With r2SCAN, we obtain for In4 Mg1 Ni1 [Cmcm] a real permittivity ε′ at 633 nm of -19 and an ε″(633 nm) of 32. Calculations on Al1 Cu5 [C2/m] with r2SCAN yield a real permittivity ε′ at 633 nm of -13 and an ε″(633 nm) of 3.3. Calculations on Ge1 Pt3 [Imma] with r2SCAN yield a real permittivity ε′ at 633 nm of 8.8 and an ε″(633 nm) of 37. With r2SCAN, we obtain for In1 Ni1 Ru2 Sc4 [R-3m] a real permittivity ε′ at 633 nm of 2.0 and an ε″(633 nm) of 11. With r2SCAN, we obtain for Cu4 Ir1 La1 [Cmmm] a real permittivity ε′ at 633 nm of -6.3 and an ε″(633 nm) of 32. With r2SCAN, we obtain for Au4 Mg1 Pd1 [C2/m] a real permittivity ε′ at 633 nm of -8.5 and an ε″(633 nm) of 11. Calculations on Ge3 La2 Ni4 Si1 [P-4m2] with r2SCAN yield a real permittivity ε′ at 633 nm of 0.45 and an ε″(633 nm) of 12. With r2SCAN, we obtain for Ce1 Ni1 P1 [P6₃/mmc] a real permittivity ε′ at 633 nm of 4.5 and an ε″(633 nm) of 16.